HSE predicts that Ga replacing Al (Ga_{Al}) (next to 4 Al, 2 Nb, 4 Ni and 4 Ru) in orthorhombic Nb-Ru-Ni-Al compound NbRu2NiAl2 in Amm2, No. 38 (25% Ga-doped) has a near-Fermi-level density of states (DOS, window half-width ≈ 0.4 eV) of 0.425 states/eV per atom.

GGA-PBEsol gives a neutral Pd-on-Pt antisite (4-fold site) in Ca2Pt3PdGe4 in P-4m2 (30-atom cell) (remark: doubtful: it relaxed to a cell whose proportions differ from the given one's by over 8%) a near-Fermi-level density of states (DOS, window half-width ≈ 0.4 eV) of 0.455 states/eV per atom.

HSE predicts that the (001) orthorhombic Ta-W compound Ta2W surface in Cmcm, No. 63 (film thickness 9.2 Å) has a vacuum work function of 5.02 eV.

r²SCAN+SOC predicts that Sb substituting for Sc in ScZrN2 in P4/mmm (1 in 8) has a near-Fermi-level density of states (DOS, window half-width ≈ 0.4 eV) of 0.220 states/eV per atom.

r²SCAN predicts that W replacing Mo (W_{Mo}) (site 1 of 4) in tetragonal Ta-Mo compound TaMo3 in P4/mmm, No. 123 (site fraction 1/24) has an energy of substitution of 0.20 eV.

vdW-DF gives the (100) tetragonal Ir-Zn compound Ir3Zn surface in I4/mmm, No. 139 (film thickness 5.7 Å) a vacuum work function of 5.07 eV.

GGA-PBEsol predicts that Rb2Na3Br5 in C2/m has a mean atomic volume of 31.9 Å3/atom.

GGA-PBEsol predicts that Mn2CoPd8 in C2/m (remark: doubtful) has a near-Fermi-level density of states (DOS, window half-width ≈ 0.4 eV) of 1.056 states/eV per atom, a spin polarisation of the electronic states near the Fermi level of -2.49 % and a max. atomic spin moment m_s of 3.723 μ_B.

MS-B86bl predicts that a 2D sheet of NbTe3 (niobium telluride) has a near-Fermi-level density of states (DOS, window half-width ≈ 0.4 eV) of 0.446 states/eV per atom.

r²SCAN+D3(BJ) predicts that a 2D sheet of monoclinic Mo2NbSe4Te2 in Cm, No. 8 (2-layer-thick film) has an average nearest-neighbor distance of 2.585 angstrom, a thickness between the outermost atoms of 10.44 angstrom and a mean interlayer spacing ⟨d⟩ of 6.668 angstrom.

r²SCAN gives Zr replacing Ta (Zr_{Ta}) (11-fold site) in triclinic Ta5Cu4Ge4 (tantalum copper germanide) in P-1, No. 2 (site fraction 1/10) an energy of substitution of -1.02 eV.

GGA-PBEsol gives monoclinic Na2LaYTe4 (sodium lanthanum yttrium telluride) in P2/m, No. 10 a bulk modulus B_0 of 30 GPa.

r²SCAN-L gives O replacing N (O_{N}) in cubic V3Ga2N (vanadium gallium nitride) in P4_132, No. 213 (site fraction 1/4) a near-Fermi-level density of states (DOS, window half-width ≈ 0.4 eV) of 0.686 states/eV per atom.

GGA-PBEsol predicts that Ta substituting for As in Cu3AsS4 in P-43m (1 in 4) has an energy of substitution of -2.30 eV.

r²SCAN+SOC predicts that a neutral Ge vacancy (V_{Ge}) (next to 8 Ti and 2 W) in monoclinic Ti4WGe3 (titanium tungsten germanide) in C2/c, No. 15 (simulation box of 32 atoms) has a near-Fermi-level density of states (DOS, window half-width ≈ 0.4 eV) of 0.787 states/eV per atom.

PET-OMat-S+D3(BJ) (machine-learned potential) predicts that a neutral H vacancy (V_{H}) in monoclinic Na2HOBr in P2_1/m, No. 11 (vs. pure elements, 30 atoms/cell) has a formation energy of 2.90 eV.

GGA-PBEsol predicts that Li replacing Cu (Li_{Cu}) (site 1 of 2) in rhombohedral Ag-Cu compound Ag3Cu4 in R3, No. 146 (6.25% Li-doped) has a near-Fermi-level density of states (DOS, window half-width ≈ 0.4 eV) of 0.286 states/eV per atom.

r²SCAN+D3(BJ) predicts that Sc2CF2 in R-3m has an average electron effective mass of 0.68 mₑ.

HISS+SOC predicts that the (010) facet of orthorhombic K2PdS2 (potassium palladium sulfide) in Cmc2_1, No. 36 (film thickness 22.9 Å) has an electron affinity of 2.30 eV.

GGA-PBEsol gives the (110) surface of Ti3Co2Cu in P4/mmm (6.3 Å film) an average nearest-neighbor distance of 2.455 angstrom, a slab thickness d between the centres of the outermost atoms of 4.306 angstrom and a min. internuclear distance of 2.341 angstrom.

SOGGA predicts that a neutral I-on-Br antisite (I_{Br}) in a sheet of Bi2O2BrI (vs. pure elements, 24 atoms/cell) (remark: doubtful: it includes the strain energy of another functional's geometry) has a formation energy of 0.35 eV.

HSE03 gives a 2D sheet of monoclinic BiSb2GaTe6 in Cm, No. 8 (3-layer-thick film) a valence band maximum below the vacuum level of 4.97 eV.

r²SCAN predicts that a neutral Al vacancy (V_{Al}) in hexagonal Ga2AlSb3 (gallium aluminum antimonide) in P6_3mc, No. 186 (simulation box of 36 atoms) has a calculated gap between the highest occupied and lowest unoccupied levels of 0.000 eV and a calculated largest E_g near the Fermi energy of 0.209 eV.

optB88-vdW gives N replacing S (N_{S}) (site 1 of 5) in monoclinic PtSn3S5Se3 in Pm, No. 6 (site fraction 1/10) (remark: doubtful: it includes the strain energy of another functional's geometry) an energy of substitution of 2.91 eV.